Computed values

LaCoGa3 in I4mm was studied in r²SCAN, where its resistivity times mean free path, ρλ (along c) equals 18.66 10⁻¹⁶ Ω m².
SrAlGa₄ in #191 (on the lattice of SrMgGa4) was studied in GGA-PBEsol, where its resistivity times mean free path, ρλ (along c) equals 21.67 10⁻¹⁶ Ω m².
TiHfAu in P4/nmm was studied in r²SCAN, where its resistivity times mean free path, ρλ (along c) equals 21.00 10⁻¹⁶ Ω m².
ZrCuSn in #187 was studied in r²SCAN, where its resistivity times mean free path, ρλ (along c) equals 33.20 10⁻¹⁶ Ω m².
MgCoB in #129 was studied in r²SCAN, where its resistivity times mean free path, ρλ (along c) equals 27.84 10⁻¹⁶ Ω m².
Within GGA-PBEsol, BaAuGaGe2 in I-4m2 is found to have a resistivity times mean free path, ρλ (along c) of 29.85 10⁻¹⁶ Ω m².
Within r²SCAN, Sr₄AuGa in #123 is found to have a resistivity times mean free path, ρλ (along c) of 26.98 10⁻¹⁶ Ω m².
Within r²SCAN, Mg5Li in P-62m (on the lattice of Mg5Zn) is found to have a resistivity times mean free path, ρλ (along c) of 12.52 10⁻¹⁶ Ω m².
Within GGA-PBEsol, BaAlIn₃ in #107 is found to have a resistivity times mean free path, ρλ (along c) of 54.07 10⁻¹⁶ Ω m², a Poisson's ratio (Hill average) of 0.276, a longitudinal speed of sound in a polycrystal of 3.521 km/s, a transverse speed of sound in a polycrystal of 1.957 km/s and an elastic Debye temperature of 215.3 K.
CaTiPd₂ in #123 (on the lattice of CaTiNi2) was studied in r²SCAN, where its resistivity times mean free path, ρλ (along c) equals 13.14 10⁻¹⁶ Ω m².
AlNiP in #129 was studied in r²SCAN, where its resistivity times mean free path, ρλ (along c) equals 66.83 10⁻¹⁶ Ω m².
Ta₂V₃Mo in #166 was studied in r²SCAN, where its resistivity times mean free path, ρλ (along c) equals 20.49 10⁻¹⁶ Ω m².
Within r²SCAN, La₂LiZnSi₂ in #187 (on the lattice of La2CuZnSi2) (remark: doubtful: two programs disagree under PBEsol) is found to have a resistivity times mean free path, ρλ (along c) of 35.93 10⁻¹⁶ Ω m².
Within r²SCAN, BaMg₂PtSi in #107 is found to have a resistivity times mean free path, ρλ (along c) of 13.37 10⁻¹⁶ Ω m².
Within GGA-PBEsol, LaZnGe in #129 is found to have a resistivity times mean free path, ρλ (along c) of 27.62 10⁻¹⁶ Ω m².
Within GGA-PBEsol, LaMgPd₂Zn in #119 (on the lattice of SrMgPd2Zn) is found to have a resistivity times mean free path, ρλ (along c) of 16.04 10⁻¹⁶ Ω m².
Sr₂Si₃Al in #187 was studied in GGA-PBEsol, where its resistivity times mean free path, ρλ (along c) equals 37.46 10⁻¹⁶ Ω m², its Poisson's ratio (Hill average) equals 0.234, its longitudinal speed of sound in a polycrystal equals 5.436 km/s, its transverse speed of sound in a polycrystal equals 3.204 km/s and its elastic Debye temperature equals 371.2 K.
Ba2Ag in I4/mcm was studied in r²SCAN, where its resistivity times mean free path, ρλ (along c) equals 17.70 10⁻¹⁶ Ω m².
Within r²SCAN, TaMo₂ in #129 is found to have a resistivity times mean free path, ρλ (along c) of 13.25 10⁻¹⁶ Ω m².
CaLu₂SbN in #123 (on the lattice of CaLa2SbN) was studied in GGA-PBEsol, where its resistivity times mean free path, ρλ (along c) equals 9.817 10⁻¹⁶ Ω m².
BaCaPdGa in R3m was studied in r²SCAN, where its resistivity times mean free path, ρλ (along c) equals 30.47 10⁻¹⁶ Ω m².
Within r²SCAN, ScSi2 in I41/amd is found to have a resistivity times mean free path, ρλ (along c) of 9.145 10⁻¹⁶ Ω m².
MgCu2ZnGa2 in P-3m1 (on the lattice of MgIr2ZnGa2) was studied in r²SCAN, where its resistivity times mean free path, ρλ (along c) equals 8.558 10⁻¹⁶ Ω m².
YZrCu2Ga2 in P-6m2 was studied in r²SCAN, where its resistivity times mean free path, ρλ (along c) equals 10.03 10⁻¹⁶ Ω m².